Relaxed structures from a DFT study of interstitial O near the interface of amorphous SiO2 on amorphous InGaZnO4 (model 2)

They can include metastable forms and reference structures, such as a clean host or a free molecule. Learned potentials proposed many of the starting structures, and made any amorphous part.

A periodic cell (Ga20In20O151Si35Zn20, charge +2), relaxed in r2SCAN:
246
Lattice="11 0 0 0 11 0 0 0 26.7144" pbc="T T T"
In 0.021 9.022 0.005
In 8.477 5.858 0.097
Zn 9.092 1.176 0.229
O 7.057 1.496 0.157
O 3.53 8.953 0.156
O 7.317 3.98 0.523
Zn 10.78 3.542 0.607
O 6.719 6.921 0.757
Zn 5.926 0.206 0.906
O 6.805 9.498 0.86
O 9.769 10.536 0.96
Ga 2.604 10.453 1.088
Zn 2.63 7.503 1.22
O 9.734 7.769 1.213
Zn 2.282 2.45 1.526
O 3.911 6.158 1.724
O 1.434 9.168 1.801
O 4.288 10.975 1.758
O 9.666 2.456 1.861
O 4.172 2.744 2.107
O 1.252 3.997 2.09
O 9.132 5.331 2.124
O 1.709 0.793 2.195
In 8.494 9.183 2.183
Zn 10.671 0.648 2.413
Zn 10.669 6.639 2.418
In 7.916 3.475 2.55
In 5.716 6.641 2.574
O 4.337 3.752 2.894
O 1.474 6.886 2.909
In 2.765 5.311 3.304
O 6.748 1.97 3.374
O 7.484 7.65 3.434
Ga 4.622 10.289 3.464
O 9.119 10.697 3.506
Ga 1.662 8.631 3.645
In 0.001 3.543 3.721
O 6.773 5.087 3.654
O 3.56 8.794 3.711
O 6.437 10.199 3.752
Ga 8.487 5.99 3.866
Ga 7.62 0.578 4.219
O 0.201 1.602 4.241
Zn 1.977 0.825 4.325
O 9.141 4.063 4.42
O 4.436 6.313 4.403
O 10.064 6.758 4.441
O 3.933 0.641 4.521
Zn 5.302 2.144 4.661
O 0.974 10.032 4.657
O 1.551 4.58 4.994
Zn 6.9 8.664 5.109
Zn 10.167 0.105 5.185
Ga 5.705 5.178 5.319
O 4.423 3.722 5.369
O 1.792 7.758 5.53
Ga 3.724 7.755 5.482
O 8.612 1.298 5.628
O 5.052 9.041 5.974
Ga 2.704 3.589 6.139
O 6.653 6.737 6.101
O 8.273 9.588 6.121
In 0.187 6.357 6.173
O 6.029 1.165 6.322
O 2.354 1.765 6.286
In 9.022 3.24 6.412
O 6.94 4.201 6.421
Ga 1.093 9.456 6.497
In 4.275 0.045 6.6
O 3.998 6.67 7.025
O 10.992 10.954 6.964
O 9.496 5.29 7.098
Zn 7.824 0.373 7.252
Ga 7.697 5.784 7.328
O 2.694 9.824 7.3
Ga 0.872 1.482 7.443
O 10.911 3.045 7.376
O 10.845 8.3 7.44
Zn 6.216 2.726 7.508
Zn 5.585 7.758 7.504
Ga 9.017 8.84 7.602
O 2.88 4.109 7.871
O 8.07 2.267 8.137
O 1.058 6.053 8.164
O 8.172 7.388 8.349
Ga 2.973 5.969 8.365
O 4.392 0.606 8.66
Zn 0.015 4.463 8.743
O 8.344 10.136 8.786
Zn 3.346 2.501 8.899
O 1.669 1.451 9.091
O 7.153 5.227 9.067
O 5.403 8.74 9.065
O 5.367 3.054 9.15
In 3.519 9.692 9.241
Ga 0.645 7.812 9.251
O 2.547 7.719 9.536
O 4.139 5.75 9.831
Ga 8.68 6.164 9.825
Ga 8.596 2.671 9.856
Ga 5.639 4.676 9.989
O 0.497 9.573 10.039
Zn 9.81 10.564 10.034
O 9.983 1.497 10.126
O 9.463 4.373 10.15
O 10.298 7.059 10.222
In 6.997 8.942 10.345
Ga 0.702 1.983 10.543
In 5.184 1.297 10.567
O 1.01 3.827 10.796
O 3.588 2.608 10.884
O 7.352 2.133 11.127
O 3.485 10.592 11.117
Ga 3.681 7.066 11.166
O 7.853 7.11 11.187
O 6.08 10.598 11.364
O 8.718 9.734 11.527
Ga 2.688 3.935 11.684
O 5.884 4.737 11.801
In 1.541 10.111 11.774
Zn 10.54 4.65 11.929
O 5.281 7.859 11.889
O 0.895 1.1 12.121
O 2.964 5.686 12.268
In 9.634 7.95 12.266
O 2.676 8.26 12.273
In 7.613 0.381 12.489
Zn 6.936 3.381 12.7
O 10.781 6.306 12.806
In 6.677 6.411 12.813
In 4.362 9.611 12.841
Zn 1.452 7.049 13.223
O 0.29 9.046 13.326
O 2.551 3.42 13.442
O 6.139 1.832 13.47
O 8.098 4.752 13.501
O 10.342 3.478 13.607
O 9.017 0.771 13.833
O 8.156 7.591 13.837
O 2.43 10.465 13.821
In 0.927 2.094 13.926
O 5.614 10.477 14.216
In 3.448 5.061 14.306
O 5.264 6.207 14.43
Si 1.121 9.844 14.516
Si 9.175 4.122 14.574
Si 5.597 1 14.773
O 0.162 0.073 15.009
Si 9.515 0.019 15.146
O 2.154 6.508 15.097
O 4.134 1.531 15.236
O 8.91 9.548 15.305
O 8.284 3.059 15.412
Si 8.159 8.133 15.366
O 4.015 8.237 15.605
O 9.854 5.053 15.731
Si 5.285 7.23 15.727
O 1.629 2.478 15.759
O 6.597 8.128 15.816
O 1.417 8.909 15.787
O 6.595 1.19 16.047
Si 2.515 7.769 16.081
Si 3.155 2.403 16.165
O 3.869 3.976 16.179
O 9.188 0.831 16.49
Si 7.981 1.9 16.497
O 8.92 7.294 16.495
O 5.058 6.225 16.974
Si 9.405 5.872 17.066
Si 4.633 4.745 17.456
O 3.17 1.926 17.692
O 2.565 7.524 17.658
O 8.203 5.125 17.849
O 5.909 3.903 17.882
O 7.991 2.477 17.999
O 10.559 6.161 18.159
O 0.749 0.763 18.427
Si 7.407 3.887 18.505
O 3.614 4.824 18.677
Si 2.016 1.755 18.808
Si 2.573 7.912 19.234
O 1.391 3.174 19.262
O 9.868 9.759 19.266
O 2.987 9.446 19.512
Si 10.851 0.039 19.582
Si 10.845 6.537 19.719
O 1.117 7.522 19.793
O 2.884 1.077 20
O 3.637 7.027 20.049
O 7.415 3.953 20.113
Si 3.779 5.435 20.18
O 9.906 1.118 20.366
O 9.668 7.405 20.437
O 0.106 5.134 20.509
Si 9.275 8.97 20.601
Si 2.547 10.604 20.566
Si 1.24 3.98 20.656
O 0.948 10.51 20.667
O 5.236 5.207 20.762
O 7.679 9.029 20.956
O 2.632 4.72 21.056
Si 6.509 4.446 21.361
Si 9.37 0.566 21.801
O 0.952 2.853 21.785
O 9.795 9.953 21.847
O 7.747 0.517 21.907
O 3.174 10.505 22.029
O 5.947 3.176 22.192
Si 7.219 9.987 22.21
O 7.309 5.463 22.302
O 5.627 9.847 22.32
O 10.015 1.486 22.964
Si 4.405 10.604 23.039
Si 0.439 2.237 23.169
O 4.921 1.083 23.433
O 9.596 4.929 23.429
O 8.847 7.367 23.383
Si 8.257 5.855 23.541
Si 5.382 2.612 23.569
O 7.812 9.691 23.705
O 1.377 1.182 24.002
O 4.026 3.388 24.103
O 0.47 3.436 24.25
O 0.928 5.984 24.24
Si 8.871 8.655 24.359
O 3.903 9.927 24.419
Si 10.783 4.861 24.489
O 6.542 2.827 24.708
O 3.207 7.346 24.75
O 10.304 9.19 24.814
O 7.579 5.635 24.969
Si 2.052 6.367 25.333
O 5.58 8.274 25.433
Si 4.004 8.627 25.352
Si 1.267 1.248 25.619
Si 3.522 3.551 25.619
O 8.172 8.174 25.787
O 2.765 4.955 25.856
O 10.287 4.91 26.067
O 2.473 2.346 26.176
O 10.89 1.828 26.269
Si 6.456 2.956 26.321
O 1.6 10.8 26.261
Si 6.738 8.245 26.521
O 4.842 3.263 26.566
O 1.307 7.136 26.553

A periodic cell (Ga20In20O151Si35Zn20), relaxed in r2SCAN:
246
Lattice="11 0 0 0 11 0 0 0 26.7144" pbc="T T T"
In 8.416 5.806 0.101
In 0.008 9.03 0.071
Zn 9.06 1.157 0.226
O 7.01 1.457 0.157
O 3.54 9.019 0.153
O 7.269 3.958 0.548
Zn 10.735 3.538 0.622
O 6.685 6.904 0.737
O 6.806 9.486 0.886
Zn 5.926 0.189 1.002
O 9.756 10.539 0.988
Ga 2.574 10.508 1.097
Zn 2.67 7.537 1.24
O 9.717 7.8 1.274
Zn 2.301 2.553 1.615
O 3.928 6.161 1.717
O 4.259 0.015 1.801
O 9.58 2.403 1.77
O 1.455 9.181 1.807
O 1.087 4.093 2.013
O 1.656 0.851 2.118
O 9.093 5.327 2.097
In 8.476 9.216 2.261
Zn 10.595 0.706 2.445
Zn 10.669 6.598 2.403
In 7.949 3.425 2.591
In 5.711 6.615 2.588
O 3.642 3.272 2.931
O 1.461 6.87 2.931
O 6.672 1.951 3.336
In 2.776 5.293 3.256
O 7.452 7.608 3.441
Ga 4.612 10.205 3.462
O 8.996 10.77 3.544
O 6.765 5.034 3.642
Ga 1.657 8.614 3.641
O 3.574 8.698 3.669
O 6.423 10.153 3.725
In 0.155 3.581 3.832
Ga 8.494 5.966 3.85
O 2.606 2.874 3.974
Zn 1.971 0.867 4.245
O 0.139 1.599 4.24
Zn 4.979 2.254 4.218
Ga 7.44 0.612 4.402
O 9.204 4.058 4.391
O 4.426 6.208 4.427
O 10.034 6.778 4.444
O 3.932 0.551 4.507
O 0.973 10.034 4.627
Zn 6.906 8.643 5.113
Zn 10.134 0.087 5.165
O 1.48 4.774 5.153
Ga 5.763 5.12 5.335
Ga 3.731 7.698 5.465
O 1.814 7.787 5.534
O 4.632 3.619 5.595
O 8.647 1.314 5.654
O 5.051 8.99 5.943
Ga 2.774 3.546 6.02
In 0.244 6.352 6.135
O 6.662 6.706 6.118
O 8.301 9.557 6.104
O 6.167 0.979 6.218
O 2.398 1.726 6.351
In 9.063 3.225 6.4
O 7.088 4.207 6.403
In 4.309 0.047 6.539
Ga 1.12 9.471 6.47
O 3.995 6.672 7.041
O 10.994 10.938 6.955
O 9.575 5.29 7.13
Zn 7.855 0.375 7.284
Zn 6.177 2.685 7.283
Ga 7.758 5.777 7.324
O 2.717 9.842 7.284
Ga 0.903 1.45 7.447
O 10.906 2.991 7.412
O 10.888 8.297 7.438
Zn 5.588 7.737 7.492
Ga 9.069 8.833 7.575
O 2.835 4.071 7.799
O 8.061 2.258 8.127
O 1.093 6.083 8.215
Ga 2.983 5.876 8.323
O 8.223 7.388 8.34
O 4.434 0.604 8.601
Zn 10.996 4.495 8.65
Zn 3.343 2.49 8.824
O 8.385 10.117 8.781
O 5.415 3.054 9.004
O 5.44 8.742 9.042
O 1.673 1.411 9.119
O 7.179 5.251 9.066
Ga 0.683 7.799 9.241
In 3.556 9.703 9.198
O 2.587 7.766 9.58
Ga 8.603 2.694 9.81
O 4.131 5.714 9.808
Ga 8.713 6.174 9.815
Ga 5.645 4.638 9.916
O 0.501 9.563 10.04
Zn 9.844 10.573 10.014
O 9.49 4.383 10.141
O 9.963 1.506 10.178
O 10.331 7.063 10.24
In 7.045 8.96 10.296
In 5.264 1.34 10.44
Ga 0.695 1.993 10.533
O 3.678 2.645 10.819
O 1.042 3.813 10.837
O 7.356 2.16 11.1
Ga 3.678 7.08 11.12
O 3.503 10.598 11.079
O 7.881 7.13 11.173
O 6.106 10.625 11.315
O 8.74 9.745 11.522
Ga 2.746 3.92 11.648
O 5.902 4.742 11.748
In 1.573 10.113 11.742
Zn 10.585 4.686 11.902
O 5.291 7.858 11.852
O 0.91 1.097 12.11
O 2.975 5.688 12.237
In 9.665 7.952 12.242
O 2.707 8.268 12.3
In 7.65 0.409 12.431
Zn 6.931 3.395 12.668
In 6.685 6.42 12.76
In 4.401 9.636 12.769
O 10.777 6.304 12.858
Zn 1.464 7.046 13.179
O 0.301 9.072 13.302
O 2.62 3.409 13.421
O 6.191 1.837 13.478
O 8.088 4.745 13.521
O 10.354 3.476 13.604
O 9.002 0.745 13.847
O 8.162 7.591 13.823
O 2.447 10.496 13.807
In 0.965 2.11 13.889
O 5.614 10.474 14.197
In 3.475 5.079 14.256
O 5.288 6.221 14.408
Si 1.141 9.859 14.485
Si 9.186 4.112 14.566
Si 5.624 0.993 14.752
O 0.177 0.074 15.009
O 2.178 6.496 15.087
Si 9.534 10.999 15.144
O 4.168 1.538 15.228
O 8.961 9.515 15.33
O 8.309 3.046 15.426
Si 8.17 8.121 15.35
O 4.032 8.239 15.607
O 1.651 2.485 15.735
O 9.864 5.032 15.743
Si 5.306 7.239 15.704
O 6.607 8.152 15.802
O 1.437 8.91 15.754
O 6.61 1.165 16.045
Si 3.178 2.417 16.133
Si 2.528 7.766 16.051
O 3.894 3.988 16.153
O 9.2 0.804 16.496
Si 7.996 1.876 16.489
O 8.881 7.254 16.497
O 5.099 6.229 16.956
Si 9.409 5.851 17.069
Si 4.66 4.751 17.426
O 2.564 7.521 17.634
O 3.186 1.951 17.668
O 5.928 3.901 17.866
O 8.244 5.088 17.895
O 7.989 2.441 18.002
O 10.568 6.179 18.152
O 0.764 0.78 18.409
Si 7.415 3.852 18.514
O 3.641 4.835 18.651
Si 2.035 1.772 18.782
Si 2.588 7.92 19.201
O 1.41 3.186 19.252
O 9.884 9.775 19.263
O 3.005 9.456 19.468
Si 10.871 0.054 19.567
Si 10.864 6.55 19.71
O 1.14 7.532 19.781
O 2.907 1.086 19.967
O 3.66 7.042 20.016
O 7.391 3.892 20.125
Si 3.804 5.449 20.151
O 9.937 1.136 20.356
O 9.696 7.425 20.437
O 0.13 5.146 20.497
Si 2.575 10.612 20.532
Si 1.264 3.991 20.65
Si 9.303 8.989 20.608
O 0.977 10.516 20.638
O 5.26 5.226 20.737
O 2.657 4.739 21.03
O 7.711 9.051 20.971
Si 6.51 4.448 21.369
Si 9.407 0.59 21.799
O 0.99 2.865 21.778
O 9.836 9.978 21.841
O 7.785 0.539 21.904
O 3.213 10.499 21.983
O 5.91 3.228 22.242
Si 7.255 10.013 22.23
O 7.345 5.475 22.263
O 5.664 9.877 22.329
O 10.052 1.517 22.95
Si 4.417 10.616 23.03
Si 0.475 2.268 23.179
O 4.901 1.107 23.406
O 9.623 4.976 23.405
O 8.826 7.397 23.373
Si 8.267 5.873 23.528
Si 5.346 2.635 23.615
O 7.857 9.729 23.718
O 1.407 1.22 24.014
O 3.995 3.387 24.17
O 0.493 3.485 24.227
O 0.942 6.014 24.273
Si 8.88 8.658 24.391
O 3.894 9.925 24.384
Si 10.786 4.895 24.499
O 6.49 2.833 24.758
O 3.219 7.357 24.785
O 10.317 9.163 24.848
O 7.569 5.628 24.935
Si 2.061 6.385 25.381
O 5.59 8.319 25.433
Si 4.008 8.657 25.369
Si 1.238 1.261 25.641
Si 3.498 3.546 25.697
O 8.162 8.166 25.792
O 2.77 4.971 25.897
O 10.247 4.915 26.05
O 10.832 1.838 26.199
O 2.421 2.369 26.224
O 1.578 10.805 26.243
Si 6.4 2.921 26.38
Si 6.734 8.249 26.541
O 1.314 7.153 26.59
O 4.786 3.205 26.672

A periodic cell (Ga20In20O151Si35Zn20, charge +1, net moment 1 μB), relaxed in r2SCAN:
246
Lattice="11 0 0 0 11 0 0 0 26.7144" pbc="T T T"
O 7.092 1.492 0.015
In 0.068 9.014 0.002
Zn 9.069 1.126 0.143
In 8.461 5.891 0.066
O 3.542 9.023 0.157
O 7.29 4.012 0.443
Zn 10.769 3.514 0.553
O 6.768 7.027 0.761
O 6.85 9.611 0.906
O 9.793 10.51 0.937
Ga 2.624 10.492 1.09
Zn 6.062 0.415 1.214
Zn 2.69 7.528 1.228
O 9.786 7.726 1.201
Zn 2.429 2.54 1.643
O 3.983 6.201 1.676
O 4.294 0.03 1.811
O 9.611 2.401 1.775
O 1.458 9.177 1.806
O 1.077 4.05 1.984
O 1.691 0.843 2.139
O 9.091 5.309 2.077
In 8.54 9.13 2.164
Zn 10.659 0.696 2.317
Zn 10.746 6.508 2.327
In 7.898 3.441 2.433
In 5.746 6.643 2.559
O 6.642 1.792 2.887
O 3.637 3.294 2.872
O 1.52 6.809 2.921
In 2.869 5.196 3.176
O 7.508 7.605 3.456
Ga 4.58 10.233 3.47
O 9.044 10.705 3.47
O 6.741 5.014 3.616
Ga 1.62 8.569 3.618
In 0.02 3.568 3.696
O 3.514 8.76 3.722
Ga 8.495 5.937 3.814
O 6.383 10.112 3.761
Zn 4.861 2.367 3.972
Ga 7.5 0.586 4.091
Zn 1.932 0.809 4.194
O 0.168 1.606 4.204
O 9.109 4.001 4.353
O 4.444 6.291 4.392
O 10.088 6.667 4.393
O 3.87 0.607 4.506
O 0.9 9.999 4.618
O 1.517 4.581 5.029
Zn 10.137 0.098 5.079
Zn 6.872 8.655 5.121
O 6.264 1.599 5.298
Ga 5.695 5.145 5.301
Ga 3.695 7.721 5.449
O 4.487 3.691 5.485
O 1.758 7.762 5.532
O 8.581 1.28 5.552
O 4.957 9.072 5.997
Ga 2.735 3.592 6.112
In 0.249 6.27 6.092
O 6.617 6.744 6.11
O 8.239 9.578 6.162
O 2.347 1.75 6.295
In 9.011 3.24 6.35
O 7 4.231 6.414
Ga 1.006 9.428 6.459
In 4.043 0.088 6.556
O 5.962 1.157 6.591
O 10.893 10.97 6.897
O 3.952 6.675 7.023
O 9.509 5.287 7.083
Zn 8.037 0.356 7.302
O 10.867 3.016 7.349
Ga 7.704 5.803 7.315
O 2.549 9.85 7.342
Ga 0.836 1.462 7.412
O 10.817 8.287 7.446
Zn 5.532 7.772 7.483
Zn 6.226 2.91 7.573
Ga 9.005 8.794 7.612
O 2.836 4.091 7.87
O 8.073 2.236 8.104
O 1.044 6.053 8.153
Ga 2.953 5.938 8.357
O 8.147 7.362 8.369
O 4.346 0.588 8.609
Zn 10.946 4.483 8.654
O 8.374 10.092 8.821
Zn 3.287 2.493 8.89
O 1.614 1.422 9.07
O 7.147 5.186 9.061
O 5.383 8.708 9.079
O 5.342 3.044 9.201
Ga 0.629 7.785 9.229
In 3.503 9.663 9.212
O 2.534 7.704 9.546
Ga 8.594 2.654 9.835
O 4.134 5.744 9.824
Ga 8.67 6.136 9.826
Ga 5.629 4.675 10.009
O 9.963 1.472 10.137
O 9.463 4.353 10.125
O 0.487 9.539 10.053
Zn 9.818 10.534 10.074
O 10.285 7.038 10.217
In 6.982 8.92 10.35
In 5.132 1.275 10.539
Ga 0.686 1.977 10.536
O 0.999 3.806 10.826
O 3.518 2.547 10.883
O 7.355 2.14 11.117
O 3.485 10.575 11.09
Ga 3.67 7.063 11.151
O 7.844 7.084 11.188
O 6.074 10.604 11.343
O 8.697 9.71 11.548
Ga 2.683 3.912 11.684
O 5.861 4.732 11.823
In 1.544 10.104 11.762
Zn 10.554 4.658 11.917
O 5.281 7.853 11.884
O 0.877 1.085 12.116
O 2.957 5.676 12.252
In 9.636 7.926 12.257
O 2.682 8.256 12.278
In 7.612 0.392 12.46
Zn 6.94 3.375 12.687
O 10.764 6.292 12.836
In 6.676 6.406 12.817
In 4.361 9.607 12.824
Zn 1.442 7.04 13.201
O 0.287 9.045 13.316
O 6.144 1.827 13.466
O 2.563 3.418 13.452
O 8.093 4.746 13.505
O 10.339 3.469 13.608
O 8.996 0.76 13.833
O 8.151 7.586 13.84
O 2.428 10.47 13.81
In 0.932 2.093 13.914
O 5.597 10.473 14.209
In 3.454 5.071 14.284
O 5.266 6.216 14.43
Si 1.117 9.845 14.5
Si 9.176 4.117 14.572
Si 5.596 0.996 14.763
O 0.157 0.071 14.998
Si 9.511 0.014 15.138
O 2.158 6.509 15.083
O 4.14 1.539 15.234
O 8.921 9.538 15.314
O 8.28 3.057 15.414
Si 8.159 8.13 15.366
O 4.016 8.244 15.599
O 9.852 5.044 15.737
Si 5.287 7.24 15.725
O 1.627 2.464 15.755
O 6.596 8.142 15.817
O 1.418 8.914 15.774
O 6.595 1.176 16.039
Si 2.514 7.771 16.062
Si 3.155 2.415 16.153
O 3.865 3.991 16.166
O 9.188 0.827 16.484
Si 7.978 1.892 16.49
O 8.906 7.282 16.498
O 5.07 6.234 16.971
Si 9.399 5.863 17.069
Si 4.634 4.753 17.444
O 2.562 7.518 17.637
O 3.182 1.961 17.687
O 5.903 3.9 17.868
O 8.202 5.112 17.854
O 7.978 2.463 17.995
O 10.55 6.161 18.164
O 0.762 0.795 18.412
Si 7.397 3.874 18.503
O 3.618 4.849 18.666
Si 2.027 1.786 18.801
Si 2.568 7.938 19.203
O 1.407 3.203 19.266
O 9.874 9.791 19.253
O 2.991 9.475 19.45
Si 10.865 0.065 19.566
Si 10.851 6.562 19.716
O 1.11 7.566 19.762
O 2.897 1.1 19.986
O 3.624 7.062 20.034
O 7.4 3.934 20.109
Si 3.797 5.473 20.163
O 9.938 1.154 20.351
O 9.675 7.436 20.43
O 0.144 5.172 20.515
Si 2.565 10.618 20.531
Si 9.289 9.004 20.597
O 0.967 10.521 20.637
Si 1.272 4.008 20.665
O 5.277 5.291 20.707
O 7.697 9.073 20.959
O 2.672 4.742 21.053
Si 6.502 4.479 21.346
Si 9.399 0.606 21.788
O 0.987 2.882 21.79
O 9.823 9.993 21.829
O 7.774 0.567 21.877
O 3.205 10.484 21.979
O 5.849 3.245 22.159
Si 7.248 10.041 22.215
O 7.34 5.472 22.275
O 5.661 9.881 22.334
O 10.05 1.514 22.952
Si 4.409 10.623 23.023
Si 0.47 2.27 23.18
O 4.892 1.119 23.377
O 9.643 5.036 23.401
O 8.81 7.447 23.351
Si 5.325 2.654 23.547
Si 8.274 5.916 23.515
O 7.869 9.787 23.703
O 1.416 1.226 24.012
O 3.975 3.39 24.132
O 0.465 3.479 24.24
O 0.993 6.003 24.258
Si 8.892 8.712 24.36
O 3.88 9.941 24.383
Si 10.807 4.917 24.486
O 6.509 2.898 24.643
O 3.273 7.356 24.797
O 10.351 9.182 24.8
O 7.585 5.7 24.931
Si 2.111 6.374 25.367
Si 4.028 8.682 25.369
O 5.617 8.395 25.453
Si 1.271 1.26 25.636
Si 3.523 3.533 25.673
O 8.19 8.271 25.791
O 2.805 4.962 25.901
O 10.274 4.943 26.044
O 10.853 1.811 26.202
O 2.443 2.366 26.229
Si 6.45 2.95 26.262
O 1.603 10.807 26.257
O 4.838 3.176 26.598
O 1.347 7.147 26.57
Si 6.766 8.375 26.551

A periodic cell (Ga20In20O151Si35Zn20, charge -1, net moment 1 μB), relaxed in r2SCAN:
246
Lattice="11 0 0 0 11 0 0 0 26.7144" pbc="T T T"
In 8.19 5.332 -0.001
O 7.5 0.917 0.074
In 10.967 9.02 0.093
O 3.508 9.11 0.101
Zn 9.353 1.032 0.17
O 5.148 1.696 0.234
O 7.21 3.505 0.572
Zn 10.885 3.49 0.56
O 3.75 3.927 0.704
O 6.753 6.674 0.733
Zn 5.88 10.923 0.833
Ga 2.562 10.55 1.05
O 6.714 9.212 1.062
Zn 2.647 7.685 1.24
O 9.952 10.52 1.194
O 9.845 7.809 1.441
Zn 3.643 2.119 1.504
O 4.072 6.486 1.605
O 9.781 2.391 1.819
O 1.464 9.276 1.848
O 1.913 1.095 1.946
O 4.25 10.911 1.883
O 0.847 4.439 1.992
O 8.976 5.198 2.003
Zn 10.828 6.341 2.206
Zn 10.934 0.786 2.341
In 8.569 9.184 2.34
In 2.89 5 2.441
In 8.029 3.276 2.613
In 5.801 6.674 2.645
O 1.624 6.821 2.843
O 3.351 3.112 3.301
O 6.664 1.98 3.483
O 7.556 7.598 3.513
Ga 4.564 10.208 3.545
Ga 1.547 8.524 3.631
O 8.881 10.816 3.625
O 6.8 5.017 3.667
Ga 8.545 5.908 3.74
In 0.144 3.608 3.765
O 3.427 8.807 3.844
O 6.361 10.101 3.859
Zn 2.276 1.402 3.973
O 0.37 1.584 4.162
Zn 4.969 2.469 4.224
O 10.171 6.522 4.321
O 9.203 3.927 4.394
O 4.563 6.304 4.401
Ga 7.34 0.586 4.526
O 3.975 0.659 4.538
O 0.538 9.727 4.633
Zn 10.184 0.105 5.045
O 1.418 4.557 5.241
Zn 6.875 8.61 5.176
Ga 5.791 5.191 5.337
Ga 3.703 7.662 5.42
O 1.772 7.728 5.582
O 8.747 1.249 5.697
O 4.647 3.701 5.747
O 4.995 8.998 6.024
In 0.287 6.237 6.082
Ga 2.798 3.691 6.158
O 6.665 6.737 6.22
O 8.243 9.54 6.194
O 6.233 0.961 6.26
O 2.482 1.853 6.362
In 9.082 3.227 6.419
O 7.123 4.223 6.413
Ga 1.048 9.42 6.442
In 4.293 0.064 6.532
O 0.02 0.012 6.841
O 3.946 6.649 7.034
O 9.588 5.291 7.149
Zn 7.892 0.352 7.339
Zn 6.161 2.728 7.266
O 2.625 9.915 7.276
Ga 0.963 1.478 7.394
Ga 7.771 5.774 7.366
O 10.875 2.955 7.507
Zn 5.514 7.734 7.522
O 10.854 8.345 7.518
Ga 9.037 8.808 7.633
O 2.788 4.127 7.954
O 8.046 2.246 8.138
O 1.059 6.108 8.229
Ga 2.959 5.958 8.393
O 8.223 7.367 8.432
O 4.436 0.592 8.597
Zn 0.023 4.499 8.663
Zn 3.337 2.492 8.854
O 8.368 10.1 8.852
O 5.405 3.055 9.012
O 1.676 1.392 9.107
O 7.212 5.195 9.108
O 5.387 8.706 9.104
In 3.508 9.708 9.17
Ga 0.643 7.8 9.251
O 2.566 7.749 9.591
Ga 8.61 2.688 9.815
O 4.177 5.762 9.835
Ga 5.65 4.636 9.936
Ga 8.726 6.143 9.868
O 0.485 9.556 10.085
Zn 9.824 10.553 10.077
O 9.948 1.486 10.224
O 9.507 4.361 10.186
O 10.34 7.044 10.308
In 7.024 8.921 10.323
In 5.284 1.332 10.419
Ga 0.692 1.974 10.521
O 3.694 2.624 10.852
O 1.048 3.785 10.875
O 7.355 2.147 11.111
Ga 3.695 7.085 11.148
O 3.481 10.576 11.072
O 7.878 7.096 11.223
O 6.089 10.618 11.33
O 8.715 9.716 11.575
Ga 2.752 3.899 11.672
O 5.898 4.728 11.776
In 1.565 10.105 11.769
Zn 10.596 4.663 11.939
O 5.303 7.857 11.895
O 0.907 1.094 12.118
O 2.976 5.678 12.254
In 9.657 7.924 12.284
O 2.71 8.259 12.327
In 7.638 0.396 12.446
Zn 6.929 3.38 12.68
In 6.676 6.4 12.803
In 4.405 9.647 12.758
O 10.775 6.275 12.915
Zn 1.461 7.038 13.193
O 0.289 9.056 13.327
O 2.612 3.404 13.449
O 6.197 1.829 13.507
O 8.063 4.717 13.588
O 10.335 3.451 13.658
O 2.417 10.498 13.833
O 8.939 0.689 13.918
In 0.961 2.093 13.905
O 8.153 7.569 13.87
O 5.59 10.469 14.212
In 3.453 5.079 14.282
O 5.257 6.232 14.434
Si 1.116 9.852 14.512
Si 9.169 4.086 14.626
Si 5.614 0.986 14.771
O 0.146 0.063 15.039
O 2.158 6.488 15.132
O 4.157 1.537 15.236
Si 9.507 10.959 15.204
Si 8.131 8.096 15.395
O 8.989 9.453 15.414
O 8.31 3.02 15.504
O 3.993 8.245 15.648
Si 5.272 7.256 15.725
O 1.646 2.481 15.752
O 9.839 5.019 15.801
O 6.556 8.196 15.796
O 1.403 8.905 15.783
O 6.583 1.144 16.077
Si 2.494 7.765 16.094
Si 3.174 2.411 16.152
O 3.9 3.98 16.174
Si 7.966 1.842 16.549
O 9.164 0.761 16.558
O 8.725 7.175 16.563
O 5.091 6.238 16.976
Si 9.369 5.822 17.133
Si 4.653 4.757 17.447
O 3.177 1.924 17.681
O 2.528 7.548 17.681
O 5.925 3.926 17.907
O 8.295 5.004 18.029
O 7.921 2.383 18.07
O 10.54 6.262 18.161
O 0.734 0.773 18.401
Si 7.386 3.802 18.608
O 3.606 4.841 18.645
Si 2.002 1.767 18.778
O 1.374 3.204 19.184
Si 2.564 7.929 19.256
O 9.827 9.791 19.266
O 2.982 9.459 19.549
Si 10.824 0.064 19.56
Si 10.816 6.586 19.734
O 1.12 7.528 19.841
O 2.848 1.094 19.99
O 3.649 7.033 20.035
O 7.305 3.817 20.217
Si 3.746 5.434 20.157
O 9.898 1.164 20.326
O 0.043 5.143 20.462
O 9.657 7.468 20.468
Si 1.187 3.991 20.591
Si 9.242 9.032 20.629
O 0.916 10.514 20.634
Si 2.514 10.629 20.588
O 5.171 5.135 20.767
O 2.559 4.758 21.003
O 7.646 9.106 20.972
Si 6.456 4.468 21.452
O 0.921 2.829 21.671
Si 9.357 0.656 21.782
O 9.772 10.038 21.847
O 7.743 0.61 21.879
O 3.101 10.536 22.062
O 7.289 5.639 22.16
O 5.59 10.133 22.237
Si 7.185 10.101 22.211
O 5.938 3.376 22.507
O 9.958 1.626 22.912
Si 4.352 10.78 23.044
Si 0.413 2.323 23.114
O 4.629 1.326 23.408
O 9.482 4.968 23.361
O 8.784 7.44 23.422
Si 8.176 5.931 23.485
O 7.724 9.739 23.699
O 1.309 1.218 23.889
Si 5.355 2.707 23.853
O 0.501 3.619 24.059
O 0.627 6.265 24.213
Si 10.681 4.95 24.426
Si 8.776 8.719 24.429
O 4.063 9.99 24.409
O 4.292 3.641 24.651
O 3.045 7.531 24.672
O 7.405 5.607 24.841
O 6.606 2.482 24.855
O 10.176 9.318 24.902
Si 1.845 6.584 25.241
Si 3.991 8.684 25.344
Si 1.269 1.277 25.53
O 5.506 8.138 25.536
O 2.387 5.112 25.62
O 8.098 8.194 25.82
Si 3.252 3.779 25.895
O 2.38 2.393 25.965
O 10.159 4.835 25.981
O 10.854 1.882 26.067
O 1.549 10.826 26.181
Si 6.594 2.234 26.461
O 1.248 7.299 26.562
Si 6.707 8.059 26.605
